Calculations on a metal-ferroelectric-metal stack of (001)-oriented P4mm BaTiO3 and Pt(001) electrodes at zero bias (N = 25 cation planes, BaO-ended film, epitaxially strained fcc Pt electrodes, abrupt interfaces, one polar domain) with r²SCAN+rVV10 (remark: not checked against measurements) yield a lower principal strain of the electrode to fit the film (positive if tensile) of 0.8 % and a higher principal strain of the electrode to fit the film (positive if tensile) of 0.8 %.